AlGa3O6 (space group R3) by PBEsol (remark: doubtful: it includes the strain energy of another functional's geometry) → mixing energy relative to Al2O3 and Ga2O3 in the R-3 structure 10.01 meV per atom